* gaseous IrOBr4⁻, triplet, anion of: tetrabromooxoiridium: ωB97X-D3(BJ) Hirshfeld charge on the Ir atom 0.32 e, Hirshfeld charge on the O atom -0.19 e, Hirshfeld charge on each Br atom -0.28 e, Hirshfeld spin population on the Ir atom 0.93, Hirshfeld spin population on the O atom 0.86, Hirshfeld spin population on each Br atom 0.05
* fragmentation of gaseous SiH2ClBr⁺ to SiH2Br⁺ and a neutral Cl atom: ωB97M-V//ωB97X-D3(BJ) (remark: not checked against measurements) dissociation energy at 0 K 1.75 eV
* HfCl4 adsorbed on GaAs(100)-(2×2), ending in As-S pairs, associative (non-dissociative) adsorption at 0.78 nm⁻²: RPBE-D3//r2SCAN+rVV10 (remark: not checked against measurements) adsorption energy (negative if bound) -0.83 eV
* wurtzite-structure AlN with an overall cation-site Sc fraction of 41.7% and the dopants filling adjacent cation layers along c in turn, Al28Sc20N48 periodic cell, no epitaxial constraint, relaxed lattice: r2SCAN+rVV10 longitudinal sound speed along c at open circuit 8.94 km/s
* one Ru-for-Si substitution 4.5 Å deep in CoSi2(111) with Si termination: rev-vdW-DF2 height of Ru above the clean surface's top atoms -4.52 Å, displacement of Ru from the lattice site 0.02 Å, distance from Ru to the nearest Co 2.32 Å, distance from Ru to the nearest Si 2.67 Å, Bader charge of Ru -0.12 e, largest displacement of a host atom 0.06 Å
* Al0.75Sc0.25N in the flat-layer P6_3/mmc-type hexagonal structure (planarity imposed), 8.33% of cation sites occupied by Ga, epitaxially strained to the (0001) plane of the wurtzite phase at +2% biaxial strain, single Al32Sc12Ga4N48 SQS: r2SCAN+rVV10 (remark: not checked against measurements) energy relative to the wurtzite film 180.6 meV per formula unit
* polar orthorhombic (Pca21) ZrO2 with In on 6.25% of the cation sites and Ta on 6.25% of the cation sites, stress-free, one quasi-random Zr28In2Ta2O64 cell, uniform polarization reversal through the tetragonal structure: r2SCAN+rVV10 mean travel of the anions relative to the cations 0.572 Å, effective charge of an anion over its travel -1.97 e
* O(2×2)/Ru(0001) surface with hcp-site O at 1/4 ML coverage, C atom (bonded to H and 2 C; one of 5 alike) of intact adsorbed PhSH, areal coverage of 0.99 per square nanometer: r2SCAN on r2SCAN+rVV10 geometries (remark: at best metastable, as a reacted form is lower) Bader charge of C (ground state) 0.01 e, Bader charge of C (with the core hole, counting its charge) -1.25 e, adsorbate's gain of Bader electrons with the core hole (which overstates the charge transfer) 0.62, range of the initial-state C 1s shifts over the like atoms (highest less lowest) 0.18 eV
* gas-phase reaction AlEt2Cl + HF → AlEt2F + HCl: r2SCAN-D4//PBE0-D3(BJ) (remark: not checked against measurements; the saddle lies below the separated products; the reactants first form a complex; the barrier from the reactants' complex may be much higher) activation enthalpy at 298 K (one step, from separated reactants) -53.7 kJ/mol
* clean amorphous InGaZnO4 surface, surface Zn atom (bonded to 3 O, and to Cl of the adsorbate; 1.5 Å below the adsorbate-free surface's top heavy atom; one of 2 alike) beside reacted SiMe3Cl (split into C3H9Si (on O) and Cl (on Zn)), areal coverage of 0.86 per square nanometer: r2SCAN on r2SCAN+rVV10 geometries (remark: one small patch, and a learned potential made the glass; other products may be lower) Bader charge of Zn (ground state) 1.28 e, Bader charge of Zn (with the core hole, counting its charge) 1.86 e, range of the initial-state Zn 2p3/2 shifts over the like atoms (highest less lowest) 0.13 eV
* shorted capacitor of polar (Pca21) Hf0.5Zr0.5O2 (001) on W(110) and under Mo(110), 8 cation planes thick, ordered alloy, bcc W and bcc Mo strained to fit the film, abrupt single-domain model, polarization counted from cubic fluorite: RPBE on r2SCAN+rVV10 geometries (remark: not checked against measurements; sensitive to the k-mesh) difference between the polarities in the two interfaces' mean electron barrier (polarized up minus down) -0.26 eV
* the gas-phase dissociation Si(nPr)Cl3⁺ → SiCl3⁺ + nPr: ωB97M-V//ωB97X-D3(BJ) (remark: not checked against measurements) dissociation energy at 0 K 1.66 eV